We ran r²SCAN on Sc2AlN3 (Immm) (+3% biaxial strain in the (001) plane) (remark: doubtful) and found that its electron band mass is 0.36 m₀. When SrPbPI (R3m) is calculated with rev-vdW-DF2, the electron band mass is 0.35 m₀. When GeSiN2O (#8) (-1.5% biaxial strain in the (001) plane) is calculated with PBEsol, the electron band mass is 0.45 m₀. Experimentally, unstrained SiC (α, wurtzite, P63mc) has an electron mass of 0.6 m_e. When 8H-SiC (P63mc) (-0.8% biaxial strain in the (10-10) plane) is calculated with PBEsol, the electron band mass is 0.37 m₀. We ran WC on yttrium indium oxide (YInO3) (#161) and found that its electron band mass is 0.38 m₀. Experimentally, unstrained Bi2Se3 (R-3m) has an electron mass of 0.16 m_e (density-of-states, from transport, extrapolated to band edge). When bismuth selenide (Bi2Se3) (#62) (+2% biaxial strain in the (100) plane) is calculated with PBE+D3(BJ), the electron band mass is 0.36 m₀. When CaAl2ZrO6 (#123) is calculated with PBEsol, the electron band mass is 0.59 m₀. We ran PBEsol on PbCd2S3 (#9) and found that its electron band mass is 0.75 m₀.